Simulation summary

An O atom (bonded to 2 Ga and 2 Zn; 3.73 Å from the defect) at an O vacancy holding one H (charge -1; as H on metal; the missing O was bonded to 1 Ga and 3 Zn; nearest metals Zn at 1.7 Å, Zn at 1.9 Å, Ga at 2.2 Å, Zn at 2.6 Å and Ga at 3.2 Å) in a-GaZnO (Ga:Zn = 1:1) was studied in LAK on r2SCAN geometries (remark: such values missed their lab check; a learned potential made the glass; metals trap two of the electrons), where its ¹⁷O quadrupole coupling constant (C_Q) equals 2.33 MHz. the gas-phase silylation Cu(P(CH3)3)(acac) + Si2H6 → Cu(P(CH3)3)(SiH3) + SiH3OC(CH3)(CHC(CH3)(O)) (acac: acetylacetonate) was studied in transition-state theory with Eckart tunneling on ωB97M-V//ωB97X-D3(BJ) (remark: not checked against measurements), where its log10 of the per-collision reaction probability at 100 °C in the high-pressure limit equals -15.3, its log10 of the per-collision reaction probability at 200 °C in the high-pressure limit equals -13.5, its log10 of the per-collision reaction probability at 300 °C in the high-pressure limit equals -12.2 and its log10 of the per-collision reaction probability at 400 °C in the high-pressure limit equals -11.4. Within r2SCAN meta-GGA, Sb migration by the vacancy mechanism in Ta2C [P-3m1] (on Ta's site, paired with a vacancy of Ta) (remark: this method missed its lab check) is found to have an activation energy of diffusion at a fixed vacancy concentration of 3.03 eV. Within rev-vdW-DF2, DMAI adsorbed on bare Al(111) (adsorbed without dissociation, 0.91/nm²) is found to have a shortest bond length between an O atom of the adsorbate and an Al atom of the surface of 1.88 Å. the reaction CHCHCHCHCC* + O* → CCHCHCHCC* + OH* on the Rh(100) surface was studied in harmonic transition-state theory on optB88-vdW//rev-vdW-DF2 (remark: the same calculation in rev-vdW-DF2 missed its lab check on barriers), where its log10 of the forward rate constant in s⁻¹ at 200 °C, per site at unit coverages equals 3.7, its log10 of the forward rate constant in s⁻¹ at 300 °C, per site at unit coverages equals 5.2, its log10 of the forward rate constant in s⁻¹ at 400 °C, per site at unit coverages equals 6.3 and its log10 of the reverse rate coefficient in s⁻¹ per surface site at 300 °C, for unit coverages of the reacting species equals 3.4. Within rev-vdW-DF2, HI on η2-CuAl(001) with mixed Al/Cu termination (cell axes ordered b < c < a) (remark: some starts fell apart, so it may be short-lived) is found to have a change in zero-point vibrational energy (ZPVE) upon adsorption of 0.02 eV, a Bader charge on the adsorbate (net) of -0.08 e, a ΔΦ_ads at an area of 1.23 nm² per adsorbate of -0.27 eV and a largest harmonic frequency of the adsorbed species of 1953 cm^-1. Within PW6B95-D3(BJ) on a saddle from the learned potential OrbMol-v2, the gas-phase ligand exchange Mo(CH2CHCH2)Cp(CO)2 + Al(CH3)3 → Mo(CH3)Cp(CO)2 + Al(CH2CHCH2)(CH3)2 (remark: not checked against measurements; DFT didn't confirm this saddle) is found to have an Eel(TS) − Eel(separated reactants) for singlet step 1 of 2 of 110.8 kJ/mol. A La–vacancy defect pair (La(Zr)–V(O)) in ZrHfO4 [Pc] (at an O site coordinated by 1 Hf and 2 Zr (mean distance 2.11 Å), magnetic moment 0 μB in charge state -1 and 1 μB in charge state -2) was studied in HISS (remark: one charge is never the lowest (negative U); the host also self-traps holes; such values missed their lab check), where its classical (Franck-Condon) emission energy for radiative hole capture at charge -2 equals 5.06 eV. Within harmonic transition-state theory on RPBE//rev-vdW-DF2, adsorbed HCOOH → adsorbed CHOH + adsorbed O on Ru(0001) bearing 1.9 adsorbed chd per nm² (1.59 nm² cell, chd: 1,3-cyclohexadiene) (remark: an adsorbed state may be short-lived) is found to have a log10 of the reverse rate coefficient in s⁻¹ per surface site at 300 °C, for unit coverages of the reacting species of 2.4. An ordered monolayer of the phosphonic acid C11H26NO3P (R-PO(OH)2 → RPO3H* + ½ H2, R = 11-aminoundecyl) on bare Pt(111) (4.28 molecules per nm², 2 per cell) was studied in r2SCAN+rVV10 on rev-vdW-DF2 geometries (remark: this kind of calculation missed its lab check; such changes were mostly too negative), where its coating-induced work function change equals -2.86 eV. gaseous c-C5F8 (name: octafluorocyclopentene) was studied in binary-encounter-Bethe (BEB) theory on G0W0 levels//ωB97X-D3(BJ) (remark: this method missed its lab check), where its peak electron-impact total ionization cross section (TICS) equals 16.3 Å². Be_Ta in a-Ta4N (site average) was studied in PBEsol on r2SCAN geometries (remark: not checked against measurements; a learned potential made the glass), where its substitutional energy with respect to bulk beryllium and bulk tantalum equals 0.72 eV. Within r2SCAN meta-GGA, interfacial Sn in the Ir(111)/Ti-TiN(111) coincidence interface (Ti-terminated TiN) (substitutional at the Ir site under greatest compression, 1.02 nm² per solute, 16:13 supercell matching, rotation 13.9°, in-plane strain in TiN of 0.8% and 0.8%) (remark: not checked against measurements; an idealized interface, with no sites tried inside the TiN) is found to have a segregation energy relative to a substitutional site in bulk Ir (negative = favorable segregation) of 0.06 eV. Within RPBE, diffusion of the interstitial H in bulk fluorite NiSi2 (remark: not checked against measurements) is found to have a migration barrier Em of 0.18 eV. Within HSE06 hybrid DFT, an Au–Li defect pair (Au(Si)–Li(i)) in diamond cubic Si (charge -1, spin 1/2, about C1 symmetry, nucleus: Si with 4 Si at 2.35 to 2.37 Å, 5.88 Å from the atom with the most spin) (remark: the isotropic part lacks core polarization) is found to have an A_iso(²⁹Si) of -22.6 MHz and an anisotropic ²⁹Si hyperfine constant b (A∥ = a + 2b) of -3.56 MHz. Al on Hf's site next to Zr on Hf's site in monoclinic HfO2 [P21/c] (charge 0, spin 1/2, about C1 symmetry) was studied in PBEsol on HSE06 geometries (remark: a lower, rearranged state exists), where its integrated spin density summed over all Al sites equals -0.01 electrons, its integrated spin density summed over all Hf sites equals -0.03 electrons, its integrated spin density summed over all O sites equals 1.04 electrons and its integrated spin density summed over all Zr sites equals 0.00 electrons. Within DD-r2SCAN, C on Si's site next to a vacancy of N in beta-Si3N4 [P63/m] (on the N site with 3 Si neighbours at a mean 1.74 Å, net spin 0 μB at charge -1 and 1 μB at charge -2, in a metastable form at charge -1) is found to have a (2-/-) level relative to the valence band maximum of 4.27 eV and a (2-/-) level's depth below the conduction band minimum of 2.68 eV. The band of the C-C stretch of CH bonded to two C and Ru (mixed with the skeletal bend at CH bonded to two C and Ru; bend of CH bonded to two C and Ru; the lower in wavenumber of 2 such; one mode per cell) at the reacting site after the step Ru(chd)(CO)3 → Ru(chd)(CO)2* + CO (chd = 1,3-cyclohexadiene) on α-cristobalite SiO2(101) with 4.9 single silanols per nm² (1.6 nm² cell) was studied in rev-vdW-DF2 (remark: such values missed their lab check in r2SCAN+rVV10; the product may have lower forms), where its harmonic frequency equals 987 cm^-1. the reaction AlH(CH3)2* → AlH(CH3)* + CH3* on Al-terminated θ-CuAl2(001) precovered with 1.1 iPr-amd per nm² (1.83 nm² cell, iPr-amd: N,N'-diisopropylacetamidinate) was studied in harmonic transition-state theory on RPBE//rev-vdW-DF2, where its log10 of the rate constant of the forward reaction in s⁻¹ at 200 °C equals 9.0, its log10 of the rate constant of the forward reaction in s⁻¹ at 300 °C equals 9.4, its log10 of the rate constant of the forward reaction in s⁻¹ at 400 °C equals 9.7, its log10 of the reverse rate coefficient in s⁻¹ per surface site at 300 °C, for unit coverages of the reacting species equals 5.9 and its base-10 logarithm of the reaction probability per incident gas molecule at 300 °C, if not blocked by the layer equals -3.8. Within LAK on r2SCAN geometries, Sn_B-doped cubic BN (F-43m) at 6.25% B-site occupancy (5.3×10^21 cm^-3) (periodic neutral impurities, r2SCAN lattice of the undoped host, spin-orbit coupling neglected) (remark: not checked against measurements) is found to have a ΔEV on doping (host-core aligned) of 0.000 eV, a band-unfolding weight of the VBM state of 84 %, a VBM weight on Sn of 5.1 %, a ΔE_CBM (doped minus undoped, host cores aligned) of -0.470 eV, a spectral weight PKm(k) of the conduction band edge state of 93 % and a tin character of the conduction band edge of 21 %. Within rev-vdW-DF2, gaseous Ho2C30H54O12, the dimer of Ho(O2CtBu)3 (from the crystal with space group P63/m, an ordered model of a disordered crystal) is found to have a dipole moment magnitude of 2.98 D and a minimum harmonic wave number of 9 cm^-1. An O atom (bonded to 1 In and 3 Zn; to 2 In and 3 Zn without the defect; 3.95 Å from the defect) at interstitial H (charge +1; as a hydroxyl; nearest metals Zn at 2.4 Å, Zn at 2.5 Å, Zn at 2.5 Å, Zn at 2.6 Å and Zn at 2.6 Å) in a-InZnO (In:Zn = 1:5) was studied in r2SCAN meta-GGA (remark: not checked against measurements; a learned potential made the glass; includes a lasting rearrangement of the glass; without the cell's charged background, about 0.2 eV higher per unit of positive charge; with the core hole its sign may differ), where its O 1s binding energy shift without final-state effects, relative to the O average in the defect-free film equals -0.28 eV and its initial-state O 1s core-level binding energy shift relative to the same atom in the defect-free structure equals -0.14 eV. the reaction 1/2 [Cu(Me-amd)]2(g) + 1/4 O3(g) → Cu(s) + 3/4 HMe-amd(g) + 1/4 CH3NC(CH3)NCO(g) + 1/4 O2(g) (HMe-amd: N,N'-dimethylacetamidine, Me-amd: N,N'-dimethylacetamidinate) was studied in rev-vdW-DF2 (remark: this method missed its lab check, putting depositions too far uphill), where its E_elec(products) − E_elec(reactants) equals -1.13 eV, its reaction Gibbs energy at 200 °C with all gaseous species at partial pressures of 1 bar equals -1.60 eV, its reaction Gibbs energy at 300 °C with all gaseous species at partial pressures of 1 bar equals -1.70 eV and its reaction Gibbs energy at 400 °C with all gaseous species at partial pressures of 1 bar equals -1.79 eV. The 12 Zn atoms in In-Ga-Zn oxide (amorphous, 3:2:1 metal atomic ratio) (melt-quench model no. 4, without defects) was studied in r2SCAN meta-GGA (remark: not checked against measurements; a learned potential made the glass), where its standard deviation of per-atom Zn 1s binding-energy shifts in the initial-state approximation equals 0.12 eV, its minimum initial-state ΔBE(Zn 1s) referenced to the average BE equals -0.19 eV and its max. initial-state Zn 1s BE shift (vs. the mean of these Zn atoms) equals 0.20 eV.